DFT results

## the gas-phase reaction TiCl3(NMe2) → TiHCl3 + MeN=CH2
PBE0-D3(BJ) results
remark: not checked against measurements; the saddle lies below the separated products
ΔH^‡(298 K), single step: 219.1 kJ/mol
one-step activation entropy at 298 K and 1 bar: -6 J/(mol K)